* 2H-niobium disulphide (P63/mmc), Ga(Nb), 1 in 8: DFT-LDA (remark: doubtful: the cells may differ in a second way, such as a distortion that only some of them made, so their differences needn't come from the stated change) density of states within about 0.4 eV of the Fermi level 0.646 states/eV per atom
* La2CoGe2 (C2/m), Y(La) (11-fold site), 1 in 12: AM05 density of states within about 0.4 eV of the Fermi level 0.842 states/eV per atom
* Mg8LaZn4 (C2/m): vdW-DF density of states within about 0.4 eV of the Fermi level 0.358 states/eV per atom
* TiMo4 (R-3m), Ta substituting for Ti, 1 in 7: rMS-RPBEl density of states within about 0.4 eV of the Fermi level 0.552 states/eV per atom
* 1T-titanium(IV) selenide, Si(Ti), 1 in 9: rVV10 density of states within about 0.4 eV of the Fermi level 0.371 states/eV per atom
* Sc6Al2O (Fm-3m): DFT-LDA density of states within about 0.4 eV of the Fermi level 0.962 states/eV per atom
* Zr2BiO2 (I4/mmm), neutral Zr(Bi), 25-atom cell: GGA-PBEsol density of states within about 0.4 eV of the Fermi level 0.484 states/eV per atom
* VMoMn4 (F-43m), neutral V vacancy, 24-atom cell: r2SCAN+rVV10 density of states within about 0.4 eV of the Fermi level 1.278 states/eV per atom